Simulation summary

Formula	Space group	System	Theory	Remark	ΔE (true interstitial − most stable form, on a host atom's site) [eV]
Mo2C	Pbcn	W migration by the interstitial mechanism, axes a < c < b	r2SCAN	not checked against measurements	0.30